Computed values

Mg7S5Se2 [R-3m], -1.6% biaxial strain in the (0001) plane by r²SCAN -> electron band mass 0.34 m_e
C10H14O4Pt [P-1] by PET-OMat-S+D3(BJ) (machine-learned potential) (remark: without LO-TO splitting) -> highest-frequency Γ mode without LO–TO splitting 3109 cm⁻¹